compound, space group, method, formation enthalpy [eV atom⁻¹]
potassium pyrocarbonate (K₂C₂O₅), "Pmc2₁, orthorhombic", r²SCAN, -1.75
Cs₂MgSnTe₄, "I-42m, tetragonal", r2SCAN+rVV10, -0.95
MnFeSn₄, "I422, tetragonal", r²SCAN, 0.07
Mn₂F₃, "P-3m1, trigonal", r2SCAN+U, -2.45